Computed values

crystal, space group, system, functional, remark, valence band maximum below the vacuum level [eV]
HfSSe, "P3m1, No. 156", "ultrathin sheet, layer count 2", DFT (r2SCAN), doubtful, 5.95